Simulation summary

According to HSE06 ΔSCF, an added Mg atom (bonded to 5 O at 1.98 to 2.45 Å; 4.0 Å into the amorphous InGaZnO4 from the interface) at Mg on Ga's site with added H (charge 0; 4.3 Å into the amorphous InGaZnO4 from the interface) in a stack of bilayer model 2 of a-SiO2 on top of a-InGaZnO4 (remark: atoms' shifts narrowly missed their lab check; one small model of the interface) has a XPS binding energy of Mg 2p from the valence-band edge of amorphous InGaZnO4, with single-line calibration to experiment of 47.14 eV.